silver lead oxide (Ag₅Pb₂O₆) [No. 162]
functional: DFT-r2SCAN
shear modulus: 18.3 GPa
Young's modulus: 51.8 GPa
Poisson ratio: 0.42
density: 8.80 g/cm³
hydrostatic bulk modulus: 104 GPa
universal anisotropy index: 2.5

cesium silver iodide (Cs₃Ag₂I₇) [No. 139]
functional: r2SCAN+rVV10
shear modulus: 5.0 GPa
Young's modulus: 13.7 GPa
Poisson ratio: 0.38
density: 5.00 g/cm³
hydrostatic bulk modulus: 19.6 GPa
universal anisotropy index: 6.4

Cs₃VO₈C [No. 8]
functional: DFT-r2SCAN
shear modulus: 9.1 GPa
Young's modulus: 24.5 GPa
Poisson ratio: 0.34
density: 3.97 g/cm³
hydrostatic bulk modulus: 25.4 GPa
universal anisotropy index: 0.55

SrCrAs₂O₈ [No. 12]
functional: r2SCAN+U
shear modulus: 47.4 GPa
Young's modulus: 116 GPa
Poisson ratio: 0.22
density: 4.36 g/cm³
hydrostatic bulk modulus: 61.2 GPa
universal anisotropy index: 0.78

dichromium phosphide (Cr₂P) [No. 189]
functional: DFT-r2SCAN
shear modulus: 78.7 GPa
Young's modulus: 190 GPa
Poisson ratio: 0.21
density: 5.66 g/cm³
hydrostatic bulk modulus: 107 GPa
universal anisotropy index: 0.10

Ti3Ni2Cu3 [P-62m]
functional: DFT-r2SCAN
shear modulus: 59.1 GPa
Young's modulus: 157 GPa
Poisson ratio: 0.33
density: 6.97 g/cm³
hydrostatic bulk modulus: 151 GPa
universal anisotropy index: 0.03

iron indium aluminum oxide (FeIn₂AlO₆) [No. 146]
functional: r2SCAN+U
shear modulus: 90.6 GPa
Young's modulus: 234 GPa
Poisson ratio: 0.29
density: 6.27 g/cm³
hydrostatic bulk modulus: 183 GPa
universal anisotropy index: 0.26

intermetallic Sc₃ZrFe₈ [No. 160]
functional: DFT-r2SCAN
shear modulus: 76.1 GPa
Young's modulus: 192 GPa
Poisson ratio: 0.26
density: 6.36 g/cm³
hydrostatic bulk modulus: 134 GPa
universal anisotropy index: 0.12

strontium aluminum nitride (Sr₃Al₂N₄) [No. 52]
functional: DFT-r2SCAN
shear modulus: 49.4 GPa
Young's modulus: 126 GPa
Poisson ratio: 0.28
density: 4.39 g/cm³
hydrostatic bulk modulus: 93.1 GPa
universal anisotropy index: 0.53
lab value: Sr3Al2N4 (orthorhombic): density 4.38 g/cm³ (single crystal, calculated from lattice parameters)

tin tantalum niobium oxide (SnTaNbO₆) [No. 163]
functional: DFT-r2SCAN
shear modulus: 43.3 GPa
Young's modulus: 114 GPa
Poisson ratio: 0.31
density: 6.44 g/cm³
hydrostatic bulk modulus: 85.6 GPa
universal anisotropy index: 1.4

zirconium cobalt rhodium silicide (ZrCoRhSi₂) [No. 119]
functional: DFT-r2SCAN
shear modulus: 107 GPa
Young's modulus: 268 GPa
Poisson ratio: 0.25
density: 7.15 g/cm³
hydrostatic bulk modulus: 179 GPa
universal anisotropy index: 0.10

C₁₈H₂₄CdN₁₀O₆ [No. 2]
functional: r2SCAN+rVV10
shear modulus: 7.8 GPa
Young's modulus: 20.5 GPa
Poisson ratio: 0.32
density: 1.81 g/cm³
hydrostatic bulk modulus: 16.3 GPa
universal anisotropy index: 1.5

Ca2Co12P7 [P-6]
functional: DFT-r2SCAN
shear modulus: 110 GPa
Young's modulus: 275 GPa
Poisson ratio: 0.25
density: 6.72 g/cm³
hydrostatic bulk modulus: 182 GPa
universal anisotropy index: 0.06

stannite-type MnCu₂GeTe₄
functional: r2SCAN+rVV10
shear modulus: 21.3 GPa
Young's modulus: 56.4 GPa
Poisson ratio: 0.33
density: 5.79 g/cm³
hydrostatic bulk modulus: 54.0 GPa
universal anisotropy index: 0.77

C₁₂H₈O₁₄Sr₂ [No. 2]
functional: r2SCAN+rVV10
shear modulus: 18.8 GPa
Young's modulus: 47.7 GPa
Poisson ratio: 0.27
density: 2.37 g/cm³
hydrostatic bulk modulus: 28.1 GPa
universal anisotropy index: 6.4

intermetallic Ba₂Sr₃Pd [No. 71]
functional: DFT-r2SCAN
shear modulus: 8.2 GPa
Young's modulus: 20.3 GPa
Poisson ratio: 0.24
density: 3.49 g/cm³
hydrostatic bulk modulus: 12.8 GPa
universal anisotropy index: 0.48

C₁₆H₁₅ [No. 2]
functional: r2SCAN+rVV10
shear modulus: 4.2 GPa
Young's modulus: 11.3 GPa
Poisson ratio: 0.34
density: 1.29 g/cm³
hydrostatic bulk modulus: 11.3 GPa
universal anisotropy index: 2.5

C14H18O2 [P-1]
functional: r2SCAN+rVV10
shear modulus: 4.7 GPa
Young's modulus: 12.4 GPa
Poisson ratio: 0.33
density: 1.31 g/cm³
hydrostatic bulk modulus: 12.1 GPa
universal anisotropy index: 2.0

C₄H₈Br₂CdO₄Pb₂ [No. 2]
functional: r2SCAN+rVV10
shear modulus: 8.3 GPa
Young's modulus: 21.8 GPa
Poisson ratio: 0.32
density: 4.67 g/cm³
hydrostatic bulk modulus: 17.9 GPa
universal anisotropy index: 3.1

strontium scandium arsenide (Sr₃ScAs₃) [No. 62]
functional: r2SCAN+rVV10
shear modulus: 24.6 GPa
Young's modulus: 62.1 GPa
Poisson ratio: 0.26
density: 4.29 g/cm³
hydrostatic bulk modulus: 42.8 GPa
universal anisotropy index: 0.23

calcium palladium oxide (Ca₂PdO₄) [No. 55]
functional: DFT-r2SCAN
shear modulus: 64.9 GPa
Young's modulus: 166 GPa
Poisson ratio: 0.28
density: 4.79 g/cm³
hydrostatic bulk modulus: 125 GPa
universal anisotropy index: 0.37

intermetallic Ca₈In₂Bi [No. 12]
functional: DFT-r2SCAN
shear modulus: 13.8 GPa
Young's modulus: 35.0 GPa
Poisson ratio: 0.27
density: 3.37 g/cm³
hydrostatic bulk modulus: 23.1 GPa
universal anisotropy index: 2.8

Sc2Ga2Al [P4/mbm]
functional: DFT-r2SCAN
shear modulus: 64.1 GPa
Young's modulus: 156 GPa
Poisson ratio: 0.21
density: 4.57 g/cm³
hydrostatic bulk modulus: 90.5 GPa
universal anisotropy index: 0.27

CuNiTe2 [P-4m2]
functional: r2SCAN+rVV10
shear modulus: 18.3 GPa
Young's modulus: 47.7 GPa
Poisson ratio: 0.30
density: 7.29 g/cm³
hydrostatic bulk modulus: 38.6 GPa
universal anisotropy index: 0.32

TlSbP₂Se₆ [No. 4]
functional: r2SCAN+rVV10
shear modulus: 10.2 GPa
Young's modulus: 26.4 GPa
Poisson ratio: 0.29
density: 5.29 g/cm³
hydrostatic bulk modulus: 21.0 GPa
universal anisotropy index: 1.5

PtSeS [No. 11]
functional: r2SCAN+rVV10
shear modulus: 31.3 GPa
Young's modulus: 76.7 GPa
Poisson ratio: 0.22
density: 8.43 g/cm³
hydrostatic bulk modulus: 22.8 GPa
universal anisotropy index: 6.9

Ti3Co2Si3 [Cmcm]
functional: DFT-r2SCAN
shear modulus: 101 GPa
Young's modulus: 253 GPa
Poisson ratio: 0.25
density: 5.33 g/cm³
hydrostatic bulk modulus: 172 GPa
universal anisotropy index: 0.30

tricopper silicide (Cu₃Si) [No. 59]
functional: DFT-r2SCAN
shear modulus: 66.2 GPa
Young's modulus: 175 GPa
Poisson ratio: 0.32
density: 7.80 g/cm³
hydrostatic bulk modulus: 163 GPa
universal anisotropy index: 0.05

Sr₂CuO₅C [No. 87]
functional: DFT-r2SCAN
shear modulus: 43.3 GPa
Young's modulus: 113 GPa
Poisson ratio: 0.30
density: 4.81 g/cm³
hydrostatic bulk modulus: 94.5 GPa
universal anisotropy index: 0.78

nickel gallium germanide (Ni₂Ga₂Ge) [No. 164]
functional: DFT-r2SCAN
shear modulus: 66.2 GPa
Young's modulus: 170 GPa
Poisson ratio: 0.29
density: 7.99 g/cm³
hydrostatic bulk modulus: 132 GPa
universal anisotropy index: 0.19

Ca₂FeB₂O₆ [No. 2]
functional: r2SCAN+U
shear modulus: 38.3 GPa
Young's modulus: 103 GPa
Poisson ratio: 0.35
density: 3.61 g/cm³
hydrostatic bulk modulus: 109 GPa
universal anisotropy index: 3.1

ZnSr₃ON₂ [No. 123]
functional: DFT-r2SCAN
shear modulus: 43.9 GPa
Young's modulus: 111 GPa
Poisson ratio: 0.26
density: 4.80 g/cm³
hydrostatic bulk modulus: 77.4 GPa
universal anisotropy index: 0.51